{"formula": "CoPt2Cu3", "sg": "Pmmm", "case": "+0.5% biaxial strain parallel to (001)", "xc": "HSE06", "calculated energy gap [eV]": 0.00}